Simulation summary

Hf₀.₅Zr₀.₅O₂ in the polar orthorhombic Pca2_1 phase, (001) layer, -2% biaxial strain, one quasi-random Hf₁₆Zr₁₆O₆₄ structure, lowest polarization-inversion path found with no constraint on the path, 32 formula units | PBEsol (remark: not checked against measurements; the path passes a structure below both polar states) | ΔEsw (switching barrier) 28.1 meV per formula unit
polar orthorhombic (Pca21) ZrO2 with Sn on 6.25% of the cation sites, stress-free, one quasi-random Zr30Sn2O64 cell, lowest unconstrained path found for polarization reversal in 32 formula units | PBEsol (remark: not checked against measurements; the saddle is unconfirmed) | ΔEsw (switching barrier) 34.3 meV per formula unit
Sc- and Nb-codoped o-ZrO₂ (Pca2₁), Sc at 6.25% and Nb at 6.25% of the cation sublattice, zero external stress, one special quasi-random Zr₂₈Sc₂Nb₂O₆₄ cell, domain-wall-free switching with interchange of the spacer and polar layers | HSE06 on r2SCAN+rVV10 geometries (remark: not checked against measurements; may be too low, as this method's own top may lie elsewhere; another path to the same state is lower) | ΔEsw (switching barrier) 39.5 meV per formula unit
zinc- and silicon-codoped wurtzite AlN, with 8.33% and 8.33% of cation sites occupied, respectively, film orientation (0001), biaxial strain +1%, one Al₄₀Zn₄Si₄N₄₈ SQS, switching path: uniform, via layered hexagonal | r2SCAN (remark: not checked against measurements) | ΔEsw (switching barrier) 389.4 meV per formula unit | reaction energy of polarization switching, E_final − E_initial, without dopant rearrangement 0.8 meV per formula unit | ½ΔP on switching, c-axis component 131.7 μC cm⁻²
polar orthorhombic (Pca21) Hf₀.₅Zr₀.₅O₂ with Yb on 6.25% of the cation sites and compensating vacancies on 1.56% of the O sites, zero stress, one Hf₁₅Zr₁₅Yb₂O₆₃ SQS supercell, coherent switching, oxygen moving across the cation planes, Pbcm pathway | r2SCAN (remark: not checked against measurements) | ΔEsw (switching barrier) 161.4 meV per formula unit | reaction energy of polarization switching, E_final − E_initial, without dopant rearrangement 3.3 meV per formula unit | ½ΔP on switching, c-axis component 67.6 μC cm⁻²
wurtzite GaN with Zn on 33.3% of the cation sites and Ta on 16.7% of the cation sites, stress-free, one quasi-random Ga24Zn16Ta8N48 cell, lowest unconstrained path found for polarization reversal in 48 formula units | LDA (remark: not checked against measurements) | ΔEsw (switching barrier) 58.6 meV per formula unit
polar orthorhombic Hf₀.₅Zr₀.₅O₂ with Ce substituting for 6.25% of the cations, uniform cation-plane-crossing switching path through Pbcm (oxygen crosses), (001) film, ε_biax = -3%, one quasirandom Hf₁₅Zr₁₅Ce₂O₆₄ cell | r2SCAN (remark: not checked against measurements) | ΔEsw (switching barrier) 114.8 meV per formula unit | reaction energy of polarization switching, E_final − E_initial, without dopant rearrangement -0.4 meV per formula unit | ½ΔP on switching, c-axis component 67.7 μC cm⁻²
wurtzite ZnO with Be on 25% of the cation sites, stress-free, one quasi-random Zn36Be12O48 cell, lowest unconstrained path found for polarization reversal in 48 formula units | PBEsol (remark: not checked against measurements) | ΔEsw (switching barrier) 46.9 meV per formula unit
polar orthorhombic (Pca21) ZrO₂ with Sr on 3.12% of the cation sites and compensating vacancies on 1.56% of the O sites, uniform cation-plane-crossing switching path through Pbcm (oxygen crosses), (111) film, ε_biax = +2%, one quasirandom Zr₃₁SrO₆₃ cell | HSE06 on r2SCAN+rVV10 geometries (remark: not checked against measurements) | ΔEsw (switching barrier) 166.3 meV per formula unit
HfO₂ in the polar orthorhombic Pca2_1 phase, (001) epitaxial film, +2% biaxial strain, polarization reversal of 32 formula units along the lowest path found without constraints | HSE06 on r2SCAN+rVV10 geometries (remark: not checked against measurements; the path passes a structure below both polar states; its saddle is one of uniform reversal) | ΔEsw (switching barrier) 16.4 meV per formula unit
AlN (wurtzite), Gd content 33.3% of cation sites, (0001) layer, +2% biaxial strain, one quasi-random Al₃₂Gd₁₆N₄₈ structure, lowest polarization-inversion path found with no constraint on the path, 48 formula units | LDA (remark: not checked against measurements) | ΔEsw (switching barrier) 36.7 meV per formula unit
polar orthorhombic (Pca21) ZrO₂ with Ni on 3.12% of the cation sites and compensating vacancies on 1.56% of the O sites, stress-free, single Zr₃₁NiO₆₃ special quasirandom structure, lowest-barrier path found without constraints for polarization reversal in 32 formula units | HSE06 on r2SCAN+rVV10 geometries (remark: not checked against measurements; its saddle is one of uniform reversal) | ΔEsw (switching barrier) 31.7 meV per formula unit
wurtzite GaN with Mg on 8.33% of the cation sites and O on 8.33% of the anion sites, stress-free, one quasi-random Ga44Mg4N44O4 cell, lowest unconstrained path found for polarization reversal in 48 formula units | HSE06 on r2SCAN+rVV10 geometries (remark: not checked against measurements) | ΔEsw (switching barrier) 98.7 meV per formula unit
polar orthorhombic (Pca21) Hf₀.₅Zr₀.₅O₂ with Gd on 6.25% of the cation sites and compensating vacancies on 1.56% of the O sites, uniform cation-plane-crossing switching path through Pbcm (oxygen crosses), (001) film, ε_biax = 0%, one quasirandom Hf₁₅Zr₁₅Gd₂O₆₃ cell | r2SCAN+rVV10 (remark: not checked against measurements) | ΔEsw (switching barrier) 145.3 meV per formula unit | reaction energy of polarization switching, E_final − E_initial, without dopant rearrangement 3.9 meV per formula unit | ½ΔP on switching, c-axis component 66.2 μC cm⁻²
wurtzite AlN carrying Zn on the cation sublattice at 2.08% site occupancy and O on the anion sublattice at 2.08% site occupancy, stress-free, single Al₄₇ZnN₄₇O special quasirandom structure, lowest-barrier path found without constraints for polarization reversal in 48 formula units | PBEsol (remark: not checked against measurements) | ΔEsw (switching barrier) 89.6 meV per formula unit
magnesium- and zirconium-codoped wurtzite GaN, with 25% and 25% of cation sites occupied, respectively, 0 GPa, one Ga₂₄Mg₁₂Zr₁₂N₄₈ quasirandom supercell, spatially uniform +P to −P switching through P6_3/mmc | PBEsol (remark: not checked against measurements) | ΔEsw (switching barrier) 102.8 meV per formula unit | reaction energy of polarization switching, E_final − E_initial, without dopant rearrangement -1.2 meV per formula unit | ½ΔP on switching, c-axis component 105.8 μC cm⁻²
wurtzite AlN with B on 8.33% of the cation sites, (0001) film at +3% biaxial strain, one quasi-random Al44B4N48 cell, uniform polarization reversal through the layered hexagonal structure | r2SCAN+rVV10 (remark: not checked against measurements) | ΔEsw (switching barrier) 233.6 meV per formula unit | reaction energy of polarization switching, E_final − E_initial, without dopant rearrangement 0.0 meV per formula unit
Gd,F-codoped polar orthorhombic HfO₂ (Pca2₁) with Gd on 3.12% of cation sites and F on 1.56% of anion sites, fully relaxed, one Hf₃₁GdO₆₃F SQS, uniform switching through the tetragonal P4_2/nmc structure | HSE06 on r2SCAN+rVV10 geometries (remark: not checked against measurements) | ΔEsw (switching barrier) 76.7 meV per formula unit
N-doped Pca2₁ HfO₂ with N substituting on 6.25% of the anion sublattice and compensating O vacancies on 3.12% of O sites, no applied stress, Hf₃₂O₅₈N₄ supercell, polarity inversion in 32 f.u. via the lowest-energy unconstrained route found | r2SCAN (remark: not checked against measurements) | ΔEsw (switching barrier) 32.4 meV per formula unit
polar orthorhombic (Pca21) ZrO2 with La on 3.12% of the cation sites, Ga on 3.12% of the cation sites and compensating vacancies on 1.56% of the O sites, stress-free, one quasi-random Zr30LaGaO63 cell, uniform polarization reversal with oxygen crossing the cation planes, through Pbcm | r2SCAN+rVV10 (remark: not checked against measurements) | ΔEsw (switching barrier) 120.0 meV per formula unit | reaction energy of polarization switching, E_final − E_initial, without dopant rearrangement -1.1 meV per formula unit | ½ΔP on switching, c-axis component 66.1 μC cm⁻²
polar orthorhombic (Pca21) ZrO₂ with Be on 3.12% of the cation sites and compensating vacancies on 1.56% of the O sites, zero stress, one Zr₃₁BeO₆₃ SQS supercell, coherent switching, oxygen moving across the cation planes, Pbcm pathway | r2SCAN+rVV10 (remark: not checked against measurements) | ΔEsw (switching barrier) 135.4 meV per formula unit | reaction energy of polarization switching, E_final − E_initial, without dopant rearrangement 13.3 meV per formula unit | ½ΔP on switching, c-axis component 70.2 μC cm⁻²
polar orthorhombic (Pca21) Hf0.5Zr0.5O2 with Ti on 6.25% of the cation sites, (111) film at -2% biaxial strain, one quasi-random Hf15Zr15Ti2O64 cell, uniform polarization reversal with oxygen crossing the cation planes, through Pbcm | PBEsol (remark: not checked against measurements) | ΔEsw (switching barrier) 120.2 meV per formula unit | reaction energy of polarization switching, E_final − E_initial, without dopant rearrangement -2.2 meV per formula unit | ½ΔP on switching, c-axis component 65.4 μC cm⁻²
GaN (wurtzite), Y content 8.33% of cation sites, (0001) layer, 0% biaxial strain, one quasi-random Ga₄₄Y₄N₄₈ structure, lowest polarization-inversion path found with no constraint on the path, 48 formula units | LDA (remark: not checked against measurements) | ΔEsw (switching barrier) 102.9 meV per formula unit
polar orthorhombic ZrO₂ with Ce substituting for 25% of the cations, stress-free, single Zr₂₄Ce₈O₆₄ special quasirandom structure, lowest-barrier path found without constraints for polarization reversal in 32 formula units | HSE06 on r2SCAN+rVV10 geometries (remark: not checked against measurements; the polar phase is strongly distorted; its saddle is one of uniform reversal) | ΔEsw (switching barrier) 3.2 meV per formula unit
Sc- and Ta-codoped o-HfO₂ (Pca2₁), Sc at 3.12% and Ta at 3.12% of the cation sublattice, zero stress, one Hf₃₀ScTaO₆₄ SQS supercell, coherent switching, oxygen moving across the cation planes, Pbcm pathway | PBEsol (remark: not checked against measurements) | ΔEsw (switching barrier) 168.4 meV per formula unit | reaction energy of polarization switching, E_final − E_initial, without dopant rearrangement -0.1 meV per formula unit | ½ΔP on switching, c-axis component 67.9 μC cm⁻²
wurtzite ZnO with Be on 41.7% of the cation sites, stress-free, one quasi-random Zn28Be20O48 cell, lowest unconstrained path found for polarization reversal in 48 formula units | r2SCAN (remark: not checked against measurements) | ΔEsw (switching barrier) 44.7 meV per formula unit
Hf₀.₅Zr₀.₅O₂ in the polar orthorhombic Pca2_1 structure with Ga replacing 6.25% and Sc replacing 6.25% of the cations, charge-balanced by vacancies on 3.12% of the O sites, stress-free, single Hf₁₄Zr₁₄Ga₂Sc₂O₆₂ special quasirandom structure, lowest-barrier path found without constraints for polarization reversal in 32 formula units | PBEsol (remark: not checked against measurements; a more distorted form of the stress-free polar phase is lower) | ΔEsw (switching barrier) 28.3 meV per formula unit
wurtzite GaN with Si on 12.5% of the cation sites and compensating vacancies on 4.17% of the cation sites, stress-free, one quasi-random Ga40Si6N48 cell, lowest unconstrained path found for polarization reversal in 48 formula units | r2SCAN+rVV10 (remark: not checked against measurements) | ΔEsw (switching barrier) 100.3 meV per formula unit
polar orthorhombic (Pca21) Hf0.5Zr0.5O2 with Ga on 6.25% of the cation sites and compensating vacancies on 1.56% of the O sites, (001) film at -3% biaxial strain, one quasi-random Hf15Zr15Ga2O63 cell, uniform polarization reversal with the polar and spacer layers swapping roles | LDA (remark: not checked against measurements) | ΔEsw (switching barrier) 49.9 meV per formula unit | reaction energy of polarization switching, E_final − E_initial, without dopant rearrangement 34.1 meV per formula unit | ½ΔP on switching, c-axis component 55.6 μC cm⁻²
polar orthorhombic ZrO₂ with Ti substituting for 6.25% of the cations, (001) layer, -3% biaxial strain, one quasi-random Zr₃₀Ti₂O₆₄ structure, lowest polarization-inversion path found with no constraint on the path, 32 formula units | LDA (remark: not checked against measurements; the path passes a structure below both polar states) | ΔEsw (switching barrier) 23.7 meV per formula unit
polar orthorhombic (Pca21) HfO₂ with Al on 6.25% of the cation sites and compensating vacancies on 1.56% of the O sites, zero stress, one Hf₃₀Al₂O₆₃ SQS supercell, coherent switching, oxygen moving across the cation planes, Pbcm pathway | r2SCAN (remark: not checked against measurements) | ΔEsw (switching barrier) 168.6 meV per formula unit | reaction energy of polarization switching, E_final − E_initial, without dopant rearrangement 13.7 meV per formula unit | ½ΔP on switching, c-axis component 73.9 μC cm⁻²
polar orthorhombic (Pca21) HfO₂ with Fe on 6.25% of the cation sites and compensating vacancies on 1.56% of the O sites, zero external stress, one special quasi-random Hf₃₀Fe₂O₆₃ cell, domain-wall-free switching with interchange of the spacer and polar layers | r2SCAN (remark: not checked against measurements; another path to the same state is lower) | ΔEsw (switching barrier) 58.7 meV per formula unit